| compound | symmetry | system | functional | remark | result |
|---|---|---|---|---|---|
| ScPdCoIn | F-43m | - | GAM | - | magnetic moment per atom 0.26 Bohr magnetons per atom |
| Mn2CuSi | P4/mmm, no. 123 | - | PBEsol | - | bulk modulus 186 GPa |
| LiSrCuF6 | P312, no. 149 | +2.25% strain along the [1-100] axis, no transverse cell relaxation | r²SCAN+D4 | - | magnetic moment per atom 0.22 Bohr magnetons per atom |
| YSc2InN4 | Cmmm, no. 65 | +1% (001) biaxial strain | PBEsol | without LO-TO splitting | maximum zone-center phonon frequency (no LO-TO splitting) 613 cm-1 |
| Na2KPS4 | I-42m | on the lattice of Na2TlPS4 | PBEsol | - | lowest zone-center optical phonon frequency (negative if imaginary) 64.51 cm-1; average ε∞ 3.752; directionally averaged long-wavelength refractive index 1.937; birefringence n∥ − n⊥ relative to the optic axis -0.003 |
| PbGe3 | R-3m | - | PBEsol | - | bulk modulus 51 GPa |
| CdZn3Te4 | P-4m2, no. 115 | - | HSE06 | without LO-TO splitting | maximum zone-center phonon frequency (no LO-TO splitting) 192 cm-1 |
| Al4NAs2P | R3m, no. 160 | - | r²SCAN | - | E_f -0.59 eV atom⁻¹ |